DFT results

According to r2SCAN, a tin dopant on an antimony site in CoHf4Ir3Sb4 [P-43m] (sublattice concentration 1/8) has a substitution energy E_sub of 0.80 eV.

According to LAK, a gold dopant on a nickel site in nickelous oxide (NiO) [R-3m] (sublattice concentration 1/14) (remark: doubtful: it includes the strain energy of another functional's geometry) has a substitution energy E_sub of 5.23 eV.

At the PBEsol level, a zinc dopant on an aluminum site (site 1 of 3) in Al3GaO6 [Cm] (sublattice concentration 1/9) shows a substitution energy E_sub of 6.06 eV.

According to r2SCAN+rVV10, a silicon dopant on an antimony site (site 5 of 5) in BiSb5Se3Te6 [P1] (sublattice concentration 1/10) has a substitution energy E_sub of 0.99 eV.

At the PBE+D3(BJ) level, an arsenic dopant on a selenium site (next to 3 Ti) in PtSe4Ti [P-3m1] (sublattice concentration 1/16) shows a substitution energy E_sub of 1.23 eV.

At the revPBE level, Ca substituting for Ba in BaPtSi3 [I4mm] (1 in 5) (remark: doubtful: it includes the strain energy of another functional's geometry) shows a substitution energy E_sub of 0.13 eV.

According to PBE, a tellurium dopant on a bromine site in BrCrLiP [P3m1] (sublattice concentration 1/9) (remark: doubtful: it includes the strain energy of another functional's geometry) has a substitution energy E_sub of 1.42 eV.

At the MACE-MPA-0 (machine-learned potential) level, a cadmium dopant on an indium site in Al3AsIn2P4 [Cm] (sublattice concentration 1/6) shows a substitution energy E_sub of 0.43 eV.

At the MACE-MPA-0 (machine-learned potential) level, a germanium dopant on a tin site (site 2 of 5) in NaSn2 [C2/m] (sublattice concentration 1/16) shows a substitution energy E_sub of 0.26 eV.

At the SevenNet-l3i5 (machine-learned potential) level, a phosphorus dopant on a carbon site in CGe2Si3 [I-4m2] (sublattice concentration 1/5) shows a substitution energy E_sub of -1.71 eV.

At the r2SCAN+rVV10 level, a bismuth dopant on a molybdenum site in MoSe4W [P-1] (sublattice concentration 1/4) (remark: doubtful: it includes the strain energy of another functional's geometry) shows a substitution energy E_sub of 5.48 eV.

At the r2SCAN+rVV10 level, a thallium dopant on a silicon site in Ge11Si [P3m1] (sublattice concentration 1/4) (remark: doubtful: it includes the strain energy of another functional's geometry) shows a substitution energy E_sub of 1.32 eV.

At the PBEsol level, a tin dopant on a gallium site in zincblende gallium(III) antimonide (sublattice concentration 1/16) (remark: doubtful) shows a substitution energy E_sub of 0.51 eV.

At the PBEsol level, an antimony dopant on a germanium site in GeSiW [I4mm] (sublattice concentration 1/9) shows a substitution energy E_sub of 1.57 eV.

At the LDA level, As substituting for Ge (site 2 of 3) in W4Ge3Si5 [Amm2] (1 in 6) (remark: doubtful: it includes the strain energy of another functional's geometry) shows a substitution energy E_sub of 0.39 eV.

According to PBE, a strontium dopant on a barium site (5-fold site) in Al5Ba5Pb [P-6m2] (sublattice concentration 1/15) has a substitution energy E_sub of -0.05 eV.

At the PBE+D3(BJ) level, a phosphorus dopant on a selenium site in HfSeTe [P3m1] (sublattice concentration 1/9) shows a substitution energy E_sub of 1.23 eV.

According to SevenNet-l3i5+D3(BJ) (machine-learned potential), a phosphorus dopant on a sulfur site (site 2 of 2) in Mo2SSe3 [P3m1] (sublattice concentration 1/6) has a substitution energy E_sub of 0.85 eV.

According to PBEsol, a calcium dopant on a sodium site (site 2 of 3) in Na2O3Ta [C2/m] (sublattice concentration 1/12) has a substitution energy E_sub of -0.40 eV.

At the PBEsol level, a nitrogen dopant on a carbon site in Hf2CH [R-3m] (sublattice concentration 1/7) shows a substitution energy E_sub of -1.87 eV.

According to r2SCAN, Sb substituting for As (site 1 of 2) in BaSrPd4As4 [C2/m] (1 in 12) (remark: doubtful: it includes the strain energy of another functional's geometry) has a substitution energy E_sub of 0.06 eV.

At the r2SCAN level, a chlorine dopant on a carbon site in C2TiW [R-3m] (sublattice concentration 1/26) shows a substitution energy E_sub of 1.36 eV.

According to PBE, a bismuth dopant on a tellurium site in PbSSnTe [R3m] (sublattice concentration 1/7) (remark: doubtful) has a substitution energy E_sub of 1.21 eV.

At the PBE level, a tin dopant on a nitrogen site in beta-gallium mononitride (sublattice concentration 1/27) shows a substitution energy E_sub of 7.75 eV.